compound & method & remark & calculated Tauc gap [eV] & refractive index n at λ = 633 nm \\
\hline
amorphous Hf90La5Ta5 oxide & r2SCAN with HSE06's shift & a learned potential made the glass & 5.32 & 2.069 \\
a-Ti$_{0.5}$Zr$_{0.35}$Ta$_{0.15}$O$_{2.075}$ & r2SCAN with HSE06's shift & a learned potential made the glass & 4.19 & 2.312 \\